Calculated properties

According to HSE06, a monoclinic ordered Mg0.25Cd0.75S0.75Se0.25(010) slab (Cm) (10.3 Å film) has an electron affinity χ of 3.80 eV.

At the r2SCAN level, the (100) surface of In2GaAsSb2 (I-4m2) (6.6 Å film) shows an electron affinity χ of 4.45 eV.

According to r2SCAN+D3(BJ), a nanosheet of monoclinic Mo2VSe5Te (Cm) (1 layer) (remark: doubtful) has an electron affinity χ of 5.31 eV.

At the r2SCAN+D3(BJ) level, a monoclinic Ca2Ti3O8(110) slab (C2/m) (10.4 Å film) shows an electron affinity χ of 2.93 eV.

At the r2SCAN level, a rhombohedral RbLi2BiCl6(11-20) slab (R-3) (9.9 Å film) (remark: doubtful: the cell's symmetry or starting geometry may have kept it from a lower structure) shows an electron affinity χ of 3.55 eV.

According to sX-LDA, a monoclinic GaAlBAs3(010) slab (Cm) (3.8 Å film) has an electron affinity χ of 3.79 eV.

According to optB88-vdW, an orthorhombic MgHf2O5(001) slab (Cmcm) (5.2 Å film) has an electron affinity χ of 2.11 eV.

According to HSE06, a neutral missing Se atom (V_{Se}) in a sheet of BSe (36-atom cell) has an electron affinity χ of 3.73 eV.

At the rVV10 level, a nanosheet of hexagonal AsSeCl (P63mc) (1 layer) (remark: doubtful) shows an electron affinity χ of 5.66 eV.

At the SG4 level, an orthorhombic SrHN(001) slab (Pnma) (11.1 Å film) shows an electron affinity χ of 1.07 eV.

According to LDA+SOC, the (100) surface of Na2UO4 (Pbam) (14.2 Å film) has an electron affinity χ of 4.41 eV.

At the LDA level, an orthorhombic ordered HgSe0.5Te0.5(100) slab (Pmn21) (4.5 Å film) shows an electron affinity χ of 4.26 eV.